First-principles data

Mn2Co3Zn3 (Pmmm, No. 47) by r2SCAN meta-GGA => Mn 3d orbital occupancy per atom 5.8, normalized first moment of the occupied Mn 3d projected density of states about EF -2.60 eV, Co 3d orbital occupancy per atom 7.9, normalized first moment of the occupied Co 3d projected density of states about EF -2.34 eV, Zn 3d orbital occupancy per atom 9.9, normalized first moment of the occupied Zn 3d projected density of states about EF -7.53 eV